Simulation summary

trititanium aluminide (space group P6₃/mmc), P = 1.5 GPa
functional: DFT (PBEsol)
wavenumber of the lowest-lying optical phonon at the Brillouin zone centre (negative if imaginary): 143.0 1/cm